Calculated properties

Compound & Space group & System & Method & Remark & Energy of formation [eV per atom] \\
\hline
Ti$_{2}$TaMoRh$_{2}$ & P4mm & - & GGA-PBEsol & - & -0.38 \\
Ga$_{2}$AlP$_{3}$ & F222 & - & r²SCAN & doubtful: it includes the strain energy of another functional's geometry & 0.03 \\
K$_{2}$SnBrI$_{3}$ & I4mm & - & HSE & - & -1.22 \\
Ir$_{3}$Ga & Fm$\bar{3}$m & - & LAK & doubtful: it includes the strain energy of another functional's geometry & 0.11 \\
RbAg$_{3}$F$_{6}$ & Cmmm & - & SOGGA & - & -1.39 \\
Sb2InSn & Cmmm & - & MACE-MPA-0 (machine-learned potential) & - & 0.00 \\
V2TiSi2C5 & P3m1 & - & r²SCAN & - & -0.11 \\
Zn2SnHfO6 & R3 & - & GGA-PBEsol & - & -2.16 \\
Rb$_{3}$AlF$_{6}$ & I4/m & - & rev-vdW-DF2 & doubtful: it includes the strain energy of another functional's geometry & -3.25 \\
ScAgSe$_{2}$ & C2/m & - & GGA-PBEsol & - & -1.08 \\
LiZrNiIn & P4/nmm & - & r²SCAN & - & -0.25 \\
Sc4RuCo & P4/mmm & - & GGA-PBEsol & - & -0.34 \\
PtGa$_{2}$SnO$_{6}$ & R3 & - & GGA-PBEsol & - & -1.25 \\
TaZrW2C3 & R3m & - & GGA-PBEsol & - & -0.28 \\
Ru4FeAl3 & P4/mmm & - & r²SCAN & - & -0.56 \\
ordered In$_{0.5}$Al$_{0.5}$Se & P4/mmm & - & revTPSS & doubtful: it includes the strain energy of another functional's geometry & -0.37 \\
Ru$_{3}$NiSi$_{4}$ & R3 & - & rMS-RPBEl & doubtful: it includes the strain energy of another functional's geometry & -0.60 \\
ZrNbSnS6 & Cm & - & HSE06+D3(BJ) & doubtful: it includes the strain energy of another functional's geometry & -1.13 \\
MgHg$_{2}$Pb$_{2}$Te$_{5}$ & Imm2 & - & SCAN & doubtful: it includes the strain energy of another functional's geometry & -0.30 \\
LuIn$_{4}$ & P2$_{1}$/m & - & GGA-PBEsol & - & -0.25 \\
HfTi3C2N2 & R-3m & - & OFR2 & - & -1.51 \\
ordered Mg$_{0.25}$Cd$_{0.5}$Zn$_{0.25}$Te & R3m & 30% unlike-species pairs, R3m ordering & GAM & doubtful: it includes the strain energy of another functional's geometry & -0.35 \\
Zr$_{2}$ZnAl & P4/mmm & - & RPA@r2SCAN & doubtful: it includes the strain energy of another functional's geometry & -0.36 \\
Sr$_{3}$MnFeO$_{7}$ & Cmmm & - & HSE & doubtful: it includes the strain energy of another functional's geometry & -2.29 \\